LDA run on C40 molybdenum disilicide(0001) slab, 10.9 Å film finished: calculated band gap = 0.00 eV
LAK run on rock-salt aluminum nitride finished: calculated band gap = 5.75 eV; vs measured: AlN (wurtzite, P63mc): band gap 6.1 eV (0 K)